With r2SCAN molecular dynamics, we obtain for one impact of a neutral 25 eV Ar atom on p(2×1)-O/Mo(110) with O at 0.5 ML in 3-fold hollow sites (incident along the normal, on a line that passes 0.97 Å from Mo 0.1 Å below the top and 1.70 Å from Mo at the top, slab at 0 K) (remark: not checked against measurements; one trajectory, not a mean) a number of target bonds broken and not re-formed of 0.00. With r2SCAN molecular dynamics, we obtain for one impact of a neutral 35 eV Ar atom on initially bare Cu(111) after adding 9.1 Cl per nm² (impinging along the normal 0.1 Å from the centre of the widest gap in the top atoms, path 0.09 Å from Cu at depth 0.5 Å and 1.39 Å from Cu at depth 2.5 Å below the top, 0 K substrate) (remark: not checked against measurements; the adsorbed layer starts crowded, so much of this may come from its strain's release; collision chains can meet their periodic images in this cell; one trajectory, not a mean) a number of lost slab bonds between the atoms that remain, after relaxing of 16 and a N$_{new}$, new bonds in the slab between remaining atoms after relaxing of 10. With r2SCAN molecular dynamics, we obtain for one impact of a neutral 25 eV Ar atom on (0001) surface of β-Si$_3$N$_4$ bearing 6.0 NH$_2$ and 6.0 NH per nm², with 4.0 NH$_2$ per nm² replaced by F (incident along the normal, aimed at a point 0.1 Å from the highest Si atom, on a line that passes 0.54 Å from H 0.8 Å above the top and 0.95 Å from N at the top, slab at 0 K) (remark: not checked against measurements; a longer run might end differently; one trajectory, not a mean) a number of target bonds broken and not re-formed of 0.00. With RPBE molecular dynamics, we obtain for one impact of a neutral 25 eV Ar atom on amorphous SiO$_2$ with 4.1 Si-CH$_3$ per nm² (impinging along the normal 0.1 Å from the centre of the widest gap in the top atoms, path 1.83 Å from O at depth 1.7 Å and 1.53 Å from O at depth 2.5 Å below the top, 0 K substrate) (remark: not checked against measurements; one trajectory, not a mean; a learned potential made the glass) a number of target bonds broken and not re-formed of 0.00. Calculations on one impact of a neutral 25 eV He atom on adsorbate-free W(100) (θ = 0°, trajectory passing 1.86 Å from one outermost W and 1.99 Å from a second outermost W, substrate at 0 K) with RPBE molecular dynamics (remark: not checked against measurements; the slab relaxed to another structure in this functional; one trajectory, not a mean) yield a number of target bonds broken and not re-formed of 0.00. Calculations on one impact of a neutral 25 eV F atom on bare Si(100), with buckled dimers (p(2×2)) (incident along the normal, aimed at a point 0.1 Å from the highest Si atom, on a line that passes 0.10 Å from Si at the top and 1.82 Å from Si 1.4 Å below the top, slab at 0 K) with r2SCAN molecular dynamics (remark: not checked against measurements; the pseudopotentials make the closest collision's repulsion too low; the slab is thin for this impact; an atom too slow to escape was removed all the same; not converged with the k-mesh; one trajectory, not a mean) yield a number of lost slab bonds between the atoms that remain, after relaxing of 6 and a N$_{new}$, new bonds in the slab between remaining atoms after relaxing of 13.